GLLB-SC gives C$_{18}$H$_{12}$Br$_{4}$ [P-1] ((001) in-plane biaxial strain of +1.2%) a calculated smallest direct gap of 2.392 eV.
DFT (r2SCAN) gives VCrC [P-31m] (at the lattice parameters of VCrN) a mean distance to the nearest neighbour of 1.953 Å and a mean distance from the C site to its 6 nearest neighbours of 1.961 Å.
rSCAN predicts that C$_{12}$H$_{6}$N$_{2}$O$_{2}$S$_{2}$ [P2$_{1}$/c] (2 GPa) (remark: doubtful) has a mean electron mass of 2.20 electron masses.
DFT (LDA) gives rock-salt PuBi an elastic Debye temperature of 165.2 K.
MS-PBEl predicts that V2MoAl [P42/mmc] (-1% uniaxial strain along [110]) has a density of states within about 0.2 eV of the Fermi level of 1.327 states/eV per atom.
DFT (r2SCAN) predicts that Zr$_{5}$Al$_{2}$C$_{3}$ [R-3m] has a density of states within about 0.2 eV of the Fermi level of 0.276 states/eV per atom.
DFT (PBEsol) predicts that Lu$_{2}$ZnSi$_{2}$ [Immm] has a volume of 18.3 Å³ per atom.
hybrid DFT (HSE06) gives ScPt$_{2}$Zn [Fm-3m] a calculated band gap of 0.00 eV.
hybrid DFT (HSE06) predicts that V$_{3}$Se$_{2}$Te$_{4}$ [P-6m2] (remark: doubtful: it includes the strain energy of another functional's geometry) has an energy of formation of -0.58 eV per atom.
hybrid DFT (HSE06) predicts that KPbBr$_{3}$ [R-3c] has a density of 4.158 g/cm³, a mean distance to the nearest neighbour of 3.068 Å, a lattice constant a of 8.238 Å, a lattice constant c of 19.82 Å and a mean distance from the K site to its 3 nearest neighbours of 3.269 Å.
DFT (r2SCAN) predicts that Sb$_{7}$O$_{5}$F$_{11}$ [C2] (2.5 GPa) has a calculated band gap of 4.09 eV.
DD-RSH-CAM predicts that TlSr$_{2}$BiO$_{5}$ [Immm] has a calculated smallest direct gap of 4.094 eV.
vdW-DF-cx gives RuBi$_{4}$Br$_{2}$ [I4/m] ((110) in-plane biaxial strain of +1%) (remark: doubtful: the cells may differ in a second way, such as a distortion that only some of them made, so their differences needn't come from the stated change) a mean electron mass of 0.53 electron masses.
RPA@r²SCAN predicts that BaSrIn$_{2}$P$_{2}$ [P-3m1] has an energy of formation of -0.74 eV per atom.
DFT (PBEsol) gives ZrMnCoSn [F-43m] a volume of 14.8 Å³ per atom.
DFT (LDA) predicts that C$_{20}$H$_{20}$S$_{2}$ [P-1] (1 GPa) (remark: doubtful) has a mean electron mass of 2.96 electron masses.